compound & space group & case & method & remark & result \\
\hline
Sr2TiSnO6 & I4/m & (100) surface, 11.3 Å film & PBE0 & - & electron affinity 2.7 eV \\
monoclinic Ru$_2$GeSi & P2$_1$, #4 & (001) surface plane, 4.8 Å thick film & optB86b-vdW & doubtful: it includes the strain energy of another functional's geometry & surface energy 2.3 J/m2 \\
rhombohedral InSe (indium(II) selenide) & R3m, #160 & two-dimensional (2D) nanosheet, 2 monolayers & HSE03 & - & ionization energy 6.0 eV \\
alpha-germanium(II) sulfide & - & two-dimensional (2D) nanosheet, number of layers: 1 & PET-OMat-S (machine-learned potential) & doubtful: it includes the strain energy of another functional's geometry & E$_{form}$ -0.2 eV per atom \\
willemite-II trisilicon tetranitride & - & Ge$_{\mathrm{N}}$ defect, site fraction 1/16 & PBEsol & - & net spin magnetization integrated over the cell 1 Bohr magnetons; max. atomic spin moment m$_s$ 0.144 Bohr magnetons \\
cubic MoAl$_{12}$ & Im-3, #204 & (001) surface plane, 3.8 Å thick film & LDA & - & DOS near E$_F$ (about ±0.2 eV) 0.713 states/eV per atom \\
WC-type VN & P-6m2 & (11-20) surface, 6.8 Å film & PET-OMat-S (machine-learned potential) & - & surface energy 3.1 J/m2 \\
orthorhombic Li$_2$VAlO$_4$ & Pmmn, #59 & (100) surface plane, 8.1 Å thick film & PBEsol & - & ionization energy 2.5 eV \\